Computed values

When C on S's site next to C on S's site in 2H-WS2 (space group P63/mmc) (2H polytype, at the measured lattice, charge -2, atom: S with 3 W at 2.39 to 2.42 Å, 3.2 Å from the defect) is calculated with DFT-r2SCAN, the ground-state partial charge on sulfur from Bader analysis is -0.73 e and the change in S Bader charge relative to the perfect crystal is -0.04 e.
We ran r2SCAN on r2SCAN+rVV10 geometries on an S atom (in F3S; bonded to 3 F, and to Ru of the surface) of reacted SF6 (split into F3S (on Ru) and 3 × F (on Ru)) on pristine Ru(0001) (coverage 0.99 per nm²) (remark: other products may be lower) and found that its Bader effective charge of sulfur in the ground state is 2.01 e, its S Bader charge (core-hole state, incl. hole charge) is 1.32 e and its extra electrons in the adsorbate's Bader volumes with the core hole relative to the ground state (overestimate of charge transfer) is 1.10.